{"formula": "amorphous InGaZnO4 quenched at 3 K/ps", "case": "O atom (of a hydroxyl; neighbours Ga at 1.87 Å (which has 4 O), Zn at 2.00 Å (4 O); H at 0.989 Å; 0.99 Å from the defect) at interstitial H (charge +1; as a hydroxyl; nearest metals Ga at 2.3 Å, Zn at 2.4 Å, Zn at 2.5 Å, Ga at 2.6 Å and Zn at 3.2 Å), broadened by 1 eV, energy scale aligned to the experimental peak of ZnO", "xc": "r2SCAN with half a core hole", "remark": "not checked against measurements; a learned potential made the glass", "σ_peak (O K-edge absorption, 1st of 3 peaks) [Mb]": 1.03, "maximum cross-section σ_max of O K-edge absorption peak 2 of 3 [Mb]": 1.40, "oxygen K-edge X-ray absorption cross section at peak 3 of 3 [Mb]": 0.52}